Simulation summary

When CoOF3 in C2/m is calculated with r²SCAN+U+rVV10, the distance between nearest oxygen atoms is 1.21 angstrom and the closest Co–F contact distance is 1.91 angstrom. We ran r²SCAN+rVV10 on Au2GeTe3 in Imm2 and found that its closest Ge–Te contact distance is 2.62 angstrom and its closest Au–Te contact distance is 2.68 angstrom. We ran DFT (r2SCAN) on monoclinic Y2Cu7Al3 in #10 and found that its closest Cu–Al contact distance is 2.48 angstrom, its distance between nearest copper atoms is 2.51 angstrom and its closest Y–Cu contact distance is 2.90 angstrom. We ran r²SCAN+U+rVV10 on monoclinic RbCuCrCl6 in #5 and found that its closest Cu–Cl contact distance is 2.30 angstrom, its closest Cr–Cl contact distance is 2.31 angstrom and its closest Rb–Cl contact distance is 3.22 angstrom. When monoclinic Sc8RhCu2 in #12 is calculated with DFT (r2SCAN), the closest Sc–Cu contact distance is 2.55 angstrom and the closest Sc–Rh contact distance is 2.71 angstrom. We ran DFT (r2SCAN) on tetragonal Mg3Rh4Ge in #123 and found that its closest Mg–Rh contact distance is 2.60 angstrom and its closest Rh–Ge contact distance is 2.60 angstrom. We ran DFT (r2SCAN) on YCu8Al4 in I4/mmm and found that its closest Cu–Al contact distance is 2.48 angstrom, its distance between nearest copper atoms is 2.50 angstrom and its closest Y–Cu contact distance is 2.99 angstrom. When monoclinic Nd4N2Se3 in #15 is calculated with DFT (r2SCAN), the closest Nd–N contact distance is 2.32 angstrom and the closest Nd–Se contact distance is 3.01 angstrom. When monoclinic Sc8Cu2Al in #12 is calculated with DFT (r2SCAN), the distance between nearest copper atoms is 2.68 angstrom, the closest Sc–Cu contact distance is 2.70 angstrom and the closest Sc–Al contact distance is 2.89 angstrom. We ran DFT (r2SCAN) on BaCoGa6 in P4/mmm and found that its closest Co–Ga contact distance is 2.55 angstrom, its distance between nearest gallium atoms is 2.56 angstrom and its closest Ba–Ga contact distance is 3.36 angstrom. When monoclinic Na2Sr3NpO6 in #12 is calculated with DFT (r2SCAN), the closest Np–O contact distance is 2.28 angstrom, the closest Sr–O contact distance is 2.46 angstrom and the closest Na–O contact distance is 2.54 angstrom. We ran DFT (r2SCAN) on Sr2CaPt4Zn3 in P-4m2 and found that its closest Pt–Zn contact distance is 2.53 angstrom, its closest Ca–Pt contact distance is 2.77 angstrom and its closest Sr–Zn contact distance is 3.28 angstrom. When monoclinic C6H4Br2 in #14 is calculated with r²SCAN+rVV10, the closest C–H contact distance is 1.08 angstrom, the distance between nearest carbon atoms is 1.39 angstrom and the closest C–Br contact distance is 1.90 angstrom. We ran r²SCAN+rVV10 on monoclinic CdCN3H6I3 in #9 and found that its closest N–H contact distance is 1.01 angstrom, its closest C–N contact distance is 1.33 angstrom, its closest H–I contact distance is 2.75 angstrom and its closest Cd–I contact distance is 2.77 angstrom. We ran DFT (r2SCAN) on orthorhombic Pt6Cu5Au in #71 and found that its closest Pt–Cu contact distance is 2.58 angstrom and its closest Cu–Au contact distance is 2.74 angstrom. When orthorhombic Y2SiAs in #63 is calculated with DFT (r2SCAN), the distance between nearest silicon atoms is 2.57 angstrom and the closest Y–As contact distance is 2.78 angstrom.